Computed values

formula; symmetry; system; theory; remark; result
Na2SnMn3O8; Cmc2_1, no. 36; -; DFT-r2SCAN; -; largest on-site spin moment 3.760 μB
Bi2FeAlO6; P4/mmm; at 6 GPa; optB88-vdW; doubtful; largest on-site spin moment 1.368 μB
Ni3SO6; R3; +1.5% biaxial strain in the (0001) plane, other dimensions held; DFT-PBE; not the ground state; "largest on-site spin moment 1.581 μB; E(ε) − E(0) 4.929 meV atom⁻¹; direction-averaged in-plane stress σ_ip (positive for tension) 5.310 GPa"
VSe; Cmcm; at 2 GPa; mBJ; -; largest on-site spin moment 2.253 μB